DFT results

Crystal & Symmetry & System & Method & Transverse wave speed c$_T$ in a polycrystalline solid [km s⁻¹] & Debye temperature Θ$_D$ from the average sound velocity [K] & lab value \\
\hline
FeO$_6$Sb$_2$ & No. 162 & - & PBEsol & 3.106 & 456.6 & - \\
PdSiTi & No. 186 & - & HSE06 & 3.316 & 446.9 & - \\
Cu2ZnBr2I2 & P1 & - & r2SCAN & 1.531 & 166.8 & - \\
BGaN$_2$ & No. 115 & - & optB88-vdW & 5.743 & 919.7 & - \\
Ag$_2$S$_4$SnZn & No. 40 & - & MACE-MPA-0 (machine-learned potential) & 1.764 & 206.3 & - \\
ZrMn6GaSn5 & P-6m2 & on the lattice of ZrMn6GaPb5 & PBEsol & 2.856 & 362.1 & - \\
Lu$_3$NbO$_7$ & No. 62 & - & PBEsol & 3.016 & 430.4 & - \\
AsCCo$_2$Cr$_4$ & No. 164 & on the lattice of Cr4Zn2CAs & PBEsol & 2.842 & 414.3 & - \\
ordered BaS$_{0.25}$Se$_{0.75}$ & No. 65 & - & r2SCAN & 2.230 & 223.8 & - \\
Cu$_2$Ni$_7$ & No. 162 & - & r2SCAN & 3.108 & 469.6 & - \\
CdLi$_2$S$_2$Se$_2$Si & No. 9 & - & SevenNet-l3i5 (machine-learned potential) & 2.084 & 244.6 & - \\
fcc Ti & - & - & r2SCAN & 2.930 & 378.4 & Ti (P63/mmc): transverse speed of sound = 3.12 km/s (commercially pure), Debye temperature = 430 K (approximate value) \\